Computed values

La3MnGaS7 (space group No. 173), neutral hydrogen in an interstitial position, 24-atom simulation cell by HSE (remark: not the ground state) -> calculated largest eigenvalue gap in the neighborhood of the Fermi level 1.974 eV, calculated HOMO-LUMO gap 0.132 eV, total magnetic moment per cell 9 Bohr magnetons, largest atomic spin magnetic moment 4.307 Bohr magnetons
CsTlBr2 (space group R-3m), Cl substituting for Br, 1 in 14 by GW (G₀W₀@r2SCAN) -> calculated largest eigenvalue gap in the neighborhood of the Fermi level 5.075 eV, calculated HOMO-LUMO gap 5.075 eV